Computed values

formula, symmetry, method, remark, heat of formation [eV/atom]
Hg3Zn4Te7, I-4m2, DFT-LDA, -, -0.3
Ga2TeSe, R3m, DFT-LDA, -, -0.4
Pb6SiO8, #216, MS1, doubtful: it includes the strain energy of another functional's geometry, -1.4
Ga4NP3, #115, r2SCAN meta-GGA, -, -0.4